Calculated properties

crystal	case	theory	remark	result
first-order saddle point of the gas-phase ligand-exchange reaction WBr5 + SiH3N(CH3)2 -> W(N(CH3)2)Br4 + SiH3Br	along the doublet reaction coordinate	ωB97X-V	-	imag. freq. (abs. value) 159 cm⁻¹; q_Hirshfeld (first reactant fragment) 0.00 e; total spin population on the atoms of the first reactant 0.99
first-order saddle point on the gas-phase protolysis pathway from SiCl2(OCH3)2 + CH3OH to SiCl(OCH3)3 + HCl	reaction path with spin multiplicity 1	ωB97X-D3(BJ)	-	imag. freq. (abs. value) 48 cm⁻¹; q_Hirshfeld (first reactant fragment) -0.27 e
first transition state in the aqueous cleavage of the Si-N bond of Si(NH2)2-NH in the ring Si(NH2)2NH(SiH2NH) (a cluster model of silicon nitride) by water (helped by H3PO4)	3 further explicit waters, etchant at 1 mol/L, associative path; at this point: Si-O forms	B3LYP-D4/C-PCM	-	unsigned wavenumber of the imaginary mode 59 cm⁻¹; angle θ between the incipient bond and the bond to the leaving group (LG) 166 deg
transition state of the gas-phase silylation Rh(Me-amd)(CO)2 + Si2H6 → Rh(SiH3)(CO)2 + SiH3N(C(CH3)(NCH3))(CH3)	singlet path, step 2 of 2; Me-amd: N,N'-dimethylacetamidinate	ωB97X-D3(BJ)	-	imag. freq. (abs. value) 207 cm⁻¹; Rh–Si bond length (additional bond between the reactants) 2.57 Å; Mayer bond index of the additional Rh–Si bond joining the two reactants 0.41; q_Hirshfeld (first reactant fragment) 0.17 e
the transition state of the gas-phase protolysis RuOF3I + HI → RuOF2I2 + HF	singlet path	ωB97X-D3(BJ)	-	imag. freq. (abs. value) 755 cm⁻¹; q_Hirshfeld (first reactant fragment) -0.16 e
the transition state of the gas-phase protolysis B(CH3)2(NH2) + NH3 → B(CH3)(NH2)2 + CH4	singlet path	ωB97X-D3(BJ)	-	imag. freq. (abs. value) 1542 cm⁻¹; B–H bond length (additional bond between the reactants) 1.51 Å; Mayer bond index of the additional B–H bond joining the two reactants 0.17; q_Hirshfeld (first reactant fragment) -0.15 e
the transition state of the gas-phase abstraction Zn(C2H5)2 + O → Zn(CH3CH)(C2H5) + OH	triplet path	ωB97X-D3(BJ)	-	imag. freq. (abs. value) 1575 cm⁻¹; Zn–O bond length (additional bond between the reactants) 1.82 Å; Mayer bond index of the additional Zn–O bond joining the two reactants 0.86; C–O bond length (additional bond between the reactants) 2.40 Å; Mayer bond index of the additional C–O bond joining the two reactants 0.12; q_Hirshfeld (first reactant fragment) 0.39 e
barrier-top structure of the gas-phase oxygen transfer CuI + N2O → CuOI + N2	triplet pathway, step 1 of 2	ωB97X-D3(BJ)	-	imag. freq. (abs. value) 175 cm⁻¹; Cu–N bond length (additional bond between the reactants) 1.87 Å; Mayer bond index of the additional Cu–N bond joining the two reactants 0.83; q_Hirshfeld (first reactant fragment) 0.17 e; total spin population on the atoms of the first reactant 0.60
first-order saddle point on the gas-phase protolysis pathway from HfI4 + H2O2 to Hf(OOH)I3 + HI	reaction path with spin multiplicity 1	ωB97X-D3(BJ)	-	imag. freq. (abs. value) 611 cm⁻¹; q_Hirshfeld (first reactant fragment) -0.03 e
second transition state in the aqueous cleavage of the Ga-O bond of Ga(OH)2(H2O)-OSn(OH)3 (a cluster model of an oxide of In, Ga, Zn or Sn, such as IGZO or ITO) by HF	3 further explicit waters, etchant at 1 mol/L, a path on which the metal first binds the new group; at this point: Ga-O breaks	B3LYP-D4/C-PCM	-	unsigned wavenumber of the imaginary mode 34 cm⁻¹
transition state of the gas-phase protolysis Cu(acac)2 + (CH3)2NNH2 → Cu(CH3N(CH3)NH)(acac) + Hacac	doublet path; Hacac: acetylacetone (enol), acac: acetylacetonate	ωB97X-D3(BJ)	-	imag. freq. (abs. value) 489 cm⁻¹; q_Hirshfeld (first reactant fragment) -0.14 e; total spin population on the atoms of the first reactant 0.65
gas-phase ligand-exchange TS for Si(CH3)2(OCH3)2 + Al(CH3)3 → Si(CH3)3(OCH3) + Al(CH3O)(CH3)2	reaction path with spin multiplicity 1	ωB97X-D3(BJ)	-	imag. freq. (abs. value) 161 cm⁻¹; q_Hirshfeld (first reactant fragment) 0.00 e
gas-phase ligand-exchange TS for ScCl3 + SiF4 → ScCl2F + SiClF3	reaction path with spin multiplicity 1	ωB97X-D3(BJ)	-	imag. freq. (abs. value) 87 cm⁻¹; q_Hirshfeld (first reactant fragment) 0.11 e
transition state of the gas-phase reaction Ru(C2H5)Cp(CO)2 + Si(NH2)4 → Ru(C2H5)(NH2)(CO)2 + Si(NH2)3(cyclo[CHCHCHCHCH])	singlet path, step 2 of 2; second reactant: a molecular model of an amino group; surface modeled: silicon nitride	ωB97X-D3(BJ)	another of the model's groups binds in the highest saddle, which may lie too low	imag. freq. (abs. value) 135 cm⁻¹; Ru–N bond length (additional bond between the reactants) 2.25 Å; Mayer bond index of the additional Ru–N bond joining the two reactants 0.36; q_Hirshfeld (first reactant fragment) 0.03 e
transition structure for forming Nb(CH2)(CH3)2Cl2 and H2O from Nb(CH3)3Cl2 and OH by gas-phase abstraction	along the doublet reaction coordinate	ωB97X-D3(BJ)	-	imag. freq. (abs. value) 831 cm⁻¹; q_Hirshfeld (first reactant fragment) 0.07 e; total spin population on the atoms of the first reactant 0.35
gas-phase ligand-exchange TS for WBr5 + BCl3 → WBr4Cl + BBrCl2	multiplicity 2, step 1 of 2	ωB97X-D3(BJ)	-	imag. freq. (abs. value) 116 cm⁻¹; q_Hirshfeld (first reactant fragment) -0.05 e; total spin population on the atoms of the first reactant 0.98